DFT results

| Crystal | Space group | Theory | Remark | Result |
|---|---|---|---|---|
| Al32Sb16P15N | I-4 | HSEsol | - | computed SOC-corrected band gap 1.48 eV; density ρ 3.62 g/cm³; energy above the lowest-energy combination of other phases 64 meV/atom |
| ordered Sr1.75Ca0.25MnGe2OS6 | Cm | HSE06 | - | computed SOC-corrected band gap 3.45 eV |
| Sr24HfSn3O32 | Pm-3m | r2SCANh | - | computed SOC-corrected band gap 3.96 eV; density ρ 5.06 g/cm³; energy above the lowest-energy combination of other phases 29 meV/atom |
| Ag16ScGa8Al7Se32 | I-4 | HSEsol | - | computed SOC-corrected band gap 1.81 eV; density ρ 5.39 g/cm³; energy above the lowest-energy combination of other phases 13 meV/atom |
| ordered InAsSe0.125S3.875 | P1 | HSEsol | - | computed SOC-corrected band gap 2.84 eV; density ρ 3.52 g/cm³; energy above the lowest-energy combination of other phases 76 meV/atom |
| BiAl15As16S48 | Cm | HSE06 | - | computed SOC-corrected band gap 1.67 eV |
| Ca16Ge15O46(CO2) | P-1 | r2SCANh | - | computed SOC-corrected band gap 3.59 eV; density ρ 4.99 g/cm³; energy above the lowest-energy combination of other phases 137 meV/atom |
| ordered Mg0.9375Cd0.0625B9N | R3m | HSE06 | - | computed SOC-corrected band gap 2.32 eV |
| Gd7YGa8O24 | Cm | HSE06 | - | computed SOC-corrected band gap 5.72 eV |
| Ba15Ti24SnO64 | Cm | HSE06 | - | computed SOC-corrected band gap 3.13 eV |
| Be16Si15CAs16P16 | P1 | r2SCANh | - | computed SOC-corrected band gap 1.71 eV; density ρ 3.39 g/cm³; energy above the lowest-energy combination of other phases 47 meV/atom |
| Mg16Nb31VO96 | P1 | HSE06 | - | computed SOC-corrected band gap 4.18 eV |
| Mg3Cd8Zn4SnTe16 | I-4 | HSEsol | - | computed SOC-corrected band gap 0.79 eV; density ρ 5.37 g/cm³; energy above the lowest-energy combination of other phases 43 meV/atom |
| (NSF3)15(NSeF3) | Cm | HSE06+D3 | - | computed SOC-corrected band gap 4.93 eV; density ρ 2.24 g/cm³; energy above the lowest-energy combination of other phases 498 meV/atom |
| PrY7Ta24N48 | Cm | r2SCANh | 4f levels left out | computed SOC-corrected band gap 1.37 eV |
| ordered Cu3Ta0.5Nb0.5S4 | P-4m2 | HSE06 | - | computed SOC-corrected band gap 2.66 eV |
| Hg7CdZn24S32 | Cm | r2SCANh | - | computed SOC-corrected band gap 2.46 eV; density ρ 5.09 g/cm³; energy above the lowest-energy combination of other phases 14 meV/atom |
| PbMg14FeSi8O32 | P-1 | r2SCAN+U | - | computed SOC-corrected band gap 3.50 eV |
| Ag16ScAl7B8O32 | I-4 | HSE06 | - | computed SOC-corrected band gap 2.12 eV; density ρ 6.00 g/cm³; energy above the lowest-energy combination of other phases 81 meV/atom |
| Bi15ScO24 | P1 | r2SCANh | - | computed SOC-corrected band gap 3.33 eV; density ρ 8.27 g/cm³; energy above the lowest-energy combination of other phases 35 meV/atom |
| ordered Ba0.0625Sr0.9375O | Im-3m | HSE06 | - | computed SOC-corrected band gap 4.48 eV |
| Bi8In3GaNb4O28 | P2/m | HSE06 | - | computed SOC-corrected band gap 2.56 eV; density ρ 8.06 g/cm³; energy above the lowest-energy combination of other phases 64 meV/atom |
| Mg15Zn8GeSe16S8 | P1 | r2SCANh | - | computed SOC-corrected band gap 2.45 eV; density ρ 3.58 g/cm³; energy above the lowest-energy combination of other phases 54 meV/atom |
| ordered Ba3W0.5Mo1.5O9 | R3 | HSE06 | - | computed SOC-corrected band gap 4.44 eV; density ρ 6.32 g/cm³; energy above the lowest-energy combination of other phases 27 meV/atom |